Simulation summary

compound, space group, system, functional, result
TiBiFe2O6, "R3, no. 146", +2% equibiaxial strain in (0001), PBEsol, unit-cell parameter a 5.375 Å; cell parameter along the c axis 13.71 Å; ρ_calc 6.747 g/cm³; nearest-neighbor distance averaged over all atoms 2.000 Å; minimum first-shell distance around Fe 1.966 Å; longest center-to-vertex distance in the Fe coordination polyhedron 2.195 Å
SnGeSi2O8, "P1, no. 1", +3% equibiaxial strain in (001), r2SCAN, unit-cell parameter a 5.280 Å; unit-cell parameter b 5.364 Å; cell parameter along the c axis 9.008 Å; ρ_calc 2.977 g/cm³; nearest-neighbor distance averaged over all atoms 1.689 Å; minimum first-shell distance around Ge 1.739 Å
InAlN2, "P3m1, no. 156", -, PBE, unit-cell parameter a 3.347 Å; cell parameter along the c axis 16.41 Å; ρ_calc 5.312 g/cm³; nearest-neighbor distance averaged over all atoms 1.992 Å; smallest separation between any indium atom and another atom 2.110 Å
CoCuAl, "P3m1, no. 156", -, PBE, unit-cell parameter a 2.666 Å; cell parameter along the c axis 6.093 Å; ρ_calc 6.620 g/cm³; nearest-neighbor distance averaged over all atoms 2.500 Å